Computed values

- dissociation of adsorbed MoF$_5$ into adsorbed MoF$_4$ and F on O-precovered Mo(110) (10.7 O atoms per nm²), 1.12 nm² cell: harmonic transition-state theory on optB88-vdW//rev-vdW-DF2 (remark: the same calculation in rev-vdW-DF2 missed its lab check on clean surfaces' barriers; the layer has a lower arrangement that the search missed; the barrier may be too high, as the path starts above the reactants' lowest state; the layer rearranges into a higher form than its reference, and a lower one may exist; may be too fast, as any rise to the separated fragments isn't counted) log10(s$_r$) at 300 °C, with s$_r$ the reactive sticking coefficient without blocking by the layer 0.0
- amorphous GeSe, one Ar atom, at one cell's bottleneck, in a ring of 7 Ge and 6 Se atoms, centred 2.15 Å from the nearest atom of the undisturbed glass, closest contact Ar to Ge 2.80 Å: transition-state theory on r2SCAN+rVV10 (remark: not checked against measurements; a learned potential made the glass; bonds of the glass change; uncertain by an order of magnitude or more; a real film may be far more permeable) log10 of that cell's dilute-gas permeability in mol/(m s Pa) at 25 °C -56.3, log10 of that cell's dilute-gas permeability in mol/(m s Pa) at 200 °C -40.7, log10 of that cell's dilute-gas permeability in mol/(m s Pa) at 400 °C -32.7
- gaseous AlMe2(AsH3)⁻, singlet, in loosely held pieces, anion of: (arsine)dimethylaluminium: r2SCAN-D4//ωB97X-D3(BJ) (remark: another form is lower in this method) singlet-to-triplet electronic energy change 0.01 eV
- HfSiO4 (I41/amd), Pt on Si's site: r²SCAN (remark: this charge state isn't settled) net atomic charge of Pt from Bader analysis, defect charge state +2 1.90 e